Simulation summary

Within PET-OMat-S (machine-learned potential), the (110) surface of Ru2FePb (Fm-3m) (8.8 Å film) is found to have a surface energy γ of 1.37 J/m^2.
Within PBEsol, an isolated sheet of Bi2PV3C6 (remark: doubtful: the cell and its end members may not have kept one structure) is found to have an alloy formation energy referenced to the corresponding BiVC2 and PVC2 sheets of -69.53 meV/atom.
In2AlPSb2 (11-20) (P3m1, #156) (6.5 Å thick film) was studied in LDA, where its computed direct gap Eg,dir equals 0.400 eV.
VTaO4 (I41md, #109) was studied in PBEsol, where its computed band gap Eg equals 0.00 eV.
Within PBEsol, antimony replacing tungsten in TaWN2 (Pmm2, #25) (doped with 12.5% antimony) is found to have a DOS near EF (about ±0.4 eV) of 0.337 states/eV per atom.
Within HSE06@PBE, BiYO3 (11-20) (P3m1, #156) (7.5 Å thick film) is found to have an ionisation energy of 5.25 eV.
Within rev-vdW-DF2, an isolated sheet of SnPtS2Se2 (P2/m, #10) (1-layer-thick film) is found to have a heat of formation of -0.34 eV/atom.
Within MACE-MPA-0+D3(BJ) (machine-learned potential), an isolated sheet of Ti2CO2 (I-4m2, #119) (2 layers thick) is found to have a cleaving energy of 1.01 J/m^2.
Within r2SCAN, Si2GeC (P63mc, #186) is found to have a heat of formation of 0.35 eV/atom.
A neutral titanium antisite on the zirconium site (site 2 of 2) in HfZr2TiSi4 (Pm, #6) (32-atom cell, μi = μi(pure element)) was studied in SevenNet-0 (machine-learned potential), where its defect formation enthalpy ΔHf equals 0.35 eV.
An isolated sheet of Hf4Zr2Se11S was studied in PBEsol, where its average nearest-neighbor distance ⟨dNN⟩ equals 2.625 Å, its separation of the outermost nuclei along the surface normal equals 3.176 Å, its length of lattice vector a equals 7.438 Å, its unit cell dimension b equals 9.800 Å, its average distance between S and its 3 nearest neighbours equals 2.522 Å and its average distance between Se and its 3 nearest neighbours equals 2.663 Å.
A neutral Zn-on-Cd antisite in CdZn3S3Se (Cm) (under +1.6% of biaxial strain in the (001) plane (on the ordered crystal's own axes), 32-atom cell, from the pure elements) was studied in LDA (remark: doubtful: it includes the strain energy of another functional's geometry), where its defect formation enthalpy ΔHf equals 0.03 eV.
Within PBE, the neutral hydrogen interstitial in Ba2SbVO6 (P4/mmm, #123) (cell size N_atoms = 30) is found to have a DOS near EF (about ±0.4 eV) of 0.232 states/eV per atom, a DOS spin polarization near EF of 81.71 %, a net spin magnetic moment per cell of 4.551 Bohr magnetons and a maximum site-projected spin moment of 1.368 Bohr magnetons.
TiPdSi2 (100) (Pmn21, #31) (5.9 Å thick film) was studied in MACE-MPA-0 (machine-learned potential), where its surface energy γ equals 1.29 J/m^2.
Within r2SCAN, SrMnO3 (P63/mmc, #194) (remark: not the ground state) is found to have a maximum site-projected spin moment of 2.791 Bohr magnetons. As measured, SrMnO3 (cubic perovskite, Pm-3m) has an ordered moment of 2.6 μB (for Mn).
Al4P2S3 (P-6m2, #187) was studied in vdW-DF-cx, where its DOS near EF (about ±0.2 eV) equals 0.192 states/eV per atom.
Ti4TaSiGe6 (P2, #3) was studied in PBEsol, where its heat of formation equals -0.44 eV/atom.
O3-type NaFeO2 (11-20) (6.1 Å thick film) was studied in r2SCAN (remark: not the ground state), where its net magnetic moment μ equals 0.75 Bohr magnetons per atom.
Within LDA, Co2GeSi (001) (P21, #4) (8.9 Å thick film) is found to have a surface energy γ of 2.37 J/m^2.
Si4GeC3 (P-43m, #215) was studied in PBE, where its density equals 3.567 g/cm^3, its average nearest-neighbor distance ⟨dNN⟩ equals 2.005 Å, its length of lattice vector a equals 4.686 Å, its average distance between Ge and its 4 nearest neighbours equals 2.213 Å and its average distance between C and its 4 nearest neighbours equals 1.975 Å.
Ni2CuSn (Ama2, #40) was studied in MACE-MPA-0 (machine-learned potential), where its modulus of rigidity (Hill average) equals 52.02 GPa and its E_VRH equals 138.8 GPa.
Within LDA, TiSnSe4 (P-3m1, #164) is found to have a DOS near EF (about ±0.4 eV) of 0.280 states/eV per atom.
Ti substituting for Ta in ZrTaNb2N4 (P3m1) (1 in 4) was studied in r2SCAN (remark: doubtful: it includes the strain energy of another functional's geometry), where its substitutional energy equals -1.12 eV.
Within PBE, an isolated sheet of ZrTaSnSe5S is found to have a work function φ of 5.34 eV.
Within PBEsol, HfTaW2O8 (P-1, #2) is found to have a computed band gap Eg of 0.00 eV.
GaAl2P2As (Cm) was studied in r2SCAN, where its heat of formation equals -0.63 eV/atom.
Within HSE06@PBE, a sheet of As2Te3 is found to have an ionisation energy of 4.70 eV.
Iron replacing molybdenum in HfMoSi2C4 (P3m1, #156) (sublattice concentration 1/4) was studied in r2SCAN (remark: doubtful: the average over energy may be far from the value at the Fermi level itself, and can even change the other way), where its DOS near EF (about ±0.4 eV) equals 0.217 states/eV per atom.
Within PBEsol, titanium replacing bismuth (site 2 of 2) in ZnBi2SnO6 (R3, #146) (sublattice concentration 1/8) is found to have a length of lattice vector a of 5.649 Å, a cell length c of 14.21 Å, an average bond length at the dopant site (6 nearest neighbors) of 2.092 Å and a relative change in mean atomic volume of -2.155 %.
Substitutional gold in hcp Ir (P63/mmc, #194) (sublattice concentration 1/36) was studied in PET-OMat-S (machine-learned potential), where its substitutional energy equals 1.25 eV.
Within mBJ, gallium replacing carbon in CSiO4 (I41md, #109) (doped with 25% gallium) is found to have a net spin magnetic moment per cell of 1 Bohr magnetons and a maximum site-projected spin moment of 0.392 Bohr magnetons.
Within optB88-vdW, the (010) surface of Zr2NbCN2 (Imm2) (4.5 Å film) is found to have a work function φ of 3.05 eV.